Relaxed structures from a DFT study of the reaction OH* + H2O2 → OOH* + H2O (surface group's replacement) on hydroxylated anatase TiO2(001), with 4.7 terminal OH per nm²

They can include metastable forms and reference structures, such as a clean host or a free molecule. Learned potentials proposed many of the starting structures, and made any amorphous part.

A slab (H12O79Ti36), relaxed in r2SCAN+rVV10 with the first 63 atoms held:
127
Lattice="11.3252 0 0 0 11.3252 0 0 0 25" pbc="T T F"
H 8.209 0.358 6
H 1.219 0.565 6.51
H 5.074 3.08 6.616
O 7.602 0.597 6.709
H 11.316 2.146 6.725
O 0.296 0.587 6.818
O 3.492 0.589 6.821
H 3.692 1.567 6.768
H 7.426 2.144 6.76
O 11.254 3.138 6.788
O 4.137 3.077 6.883
O 7.269 3.125 6.881
O 0.017 5.879 7.621
O 3.733 5.895 7.627
O 7.56 5.909 7.598
O 11.28 9.149 7.622
O 3.805 9.166 7.598
O 7.571 9.197 7.658
Ti 11.31 4.165 8.206
Ti 3.755 10.856 8.22
Ti 7.536 10.867 8.233
Ti 3.772 4.221 8.28
Ti 7.527 4.213 8.252
Ti 11.322 10.812 8.269
Ti -0.001 7.499 8.414
Ti 3.772 7.538 8.405
Ti 7.549 7.511 8.417
O 5.666 11.151 8.643
O 1.909 3.917 8.657
O 9.411 4.004 8.693
O 9.453 11.131 8.65
O 5.644 4.198 8.778
O 5.663 7.532 8.775
O 9.434 7.519 8.785
O 1.884 7.566 8.78
O 1.871 10.9 8.752
O 3.765 3.738 10.233
O 7.541 3.722 10.218
O 11.323 3.737 10.187
O 7.551 11.246 10.197
O 11.315 11.25 10.237
O 3.781 11.277 10.204
O 3.774 7.502 10.328
O 7.546 7.479 10.333
O 11.324 7.494 10.337
Ti 1.874 3.714 10.639
Ti 9.431 3.734 10.633
Ti 5.655 11.305 10.639
Ti 9.438 11.298 10.65
Ti 5.659 3.75 10.664
Ti 1.887 7.501 10.727
Ti 5.658 7.518 10.728
Ti 9.437 7.509 10.728
Ti 1.89 11.271 10.658
O 1.876 1.839 11.058
O 5.665 1.846 11.059
O 9.434 1.844 11.06
O 1.883 5.615 11.093
O 5.657 5.631 11.125
O 9.435 5.617 11.103
O 1.894 9.389 11.119
O 5.66 9.404 11.093
O 9.427 9.398 11.096
O 5.63 11.294 12.616
O 9.44 11.287 12.616
O 1.882 3.726 12.672
O 5.665 3.727 12.69
O 9.42 3.725 12.686
O 1.88 7.513 12.669
O 5.671 7.517 12.703
O 9.43 7.509 12.693
O 1.889 11.295 12.658
Ti 1.882 9.415 13.039
Ti 5.652 9.413 13.028
Ti 9.435 9.408 13.027
Ti 5.641 1.839 13.09
Ti 9.419 1.848 13.077
Ti 1.88 1.865 13.102
Ti 1.883 5.617 13.097
Ti 5.677 5.59 13.133
Ti 9.437 5.593 13.141
O 3.768 9.414 13.43
O 7.545 9.449 13.417
O 11.321 9.41 13.432
O 7.534 1.82 13.489
O 11.317 1.821 13.52
O 0.003 5.608 13.543
O 3.788 5.638 13.529
O 3.754 1.844 13.553
O 7.547 5.649 13.613
O 5.665 1.522 15.02
O 9.416 1.501 15.001
O 1.903 6.031 14.992
O 1.884 9.368 14.994
O 5.659 9.439 14.972
O 9.428 9.408 14.98
O 1.851 1.705 15.099
O 5.638 5.676 15.137
O 9.466 5.796 15.088
Ti 3.77 9.413 15.349
Ti 7.544 9.401 15.33
Ti 11.319 9.398 15.351
Ti 3.769 1.42 15.534
Ti 7.533 1.361 15.453
Ti 11.311 1.407 15.474
Ti 0.02 6.08 15.528
Ti 3.775 6.076 15.49
Ti 7.547 6.005 15.615
O 7.514 7.724 16.083
O 3.851 7.754 16.118
O 3.736 11.043 16.143
O 0.012 11.06 16.114
O 11.29 7.775 16.155
O 7.536 11.016 16.15
O 7.602 2.568 16.781
O 3.91 2.474 16.935
O 10.982 2.563 16.88
O 0.327 5.04 16.941
O 3.393 4.99 16.934
H 3.762 3.46 17.004
H 0.121 4.063 16.991
H 10.051 2.639 17.143
H 2.447 5.005 17.176
O 8.232 5.21 17.156
H 6.876 2.897 17.324
O 6.853 5.399 17.579
H 6.921 6.159 18.181
